Simulation summary

| Formula | Method | Remark | Result |
|---|---|---|---|
| splitting of Co(CO)₂(NO)* into co-products Co(CO)(NO)* and CO* on the (0001) face of cobalt | optB88-vdW//rev-vdW-DF2 | the same calculation in rev-vdW-DF2 missed its lab check | forward barrier E_a,fwd, referenced to the adsorbed reactant 0.38 eV |
| reaction C6H6* → CHCHCHCHCHCH* on Mo(110) | optB88-vdW//rev-vdW-DF2 | the same calculation in rev-vdW-DF2 missed its lab check | forward barrier E_a,fwd, referenced to the adsorbed reactant 1.07 eV; transition-state level on the energy profile, with the gas-phase reactant as zero -1.26 eV |